Computed values

With BEEF-vdW on rev-vdW-DF2 geometries, we obtain for an ordered monolayer of the aminosilane C15H36N2Si (O-H* + R-SiMe2(NMe2) → O-SiMe2R* + HNMe2, R = 11-aminoundecyl) on α-Al₂O₃(0001) hydroxylated to 15.3 bridge-bonded OH per nm² (2-molecule cell, 3.41 molecules/nm²) (remark: not checked against measurements) an energy of reaction per attached molecule starting from the unfunctionalised substrate and the gas (negative if downhill) of 0.39 eV.